DFT results

HSEsol gives defect chalcopyrite mercury gallium selenide a magnetic moment of 0.00 Bohr magnetons per atom.
PBEsol predicts that hexagonal ScRuSi has a magnetic moment of 0.00 Bohr magnetons per atom.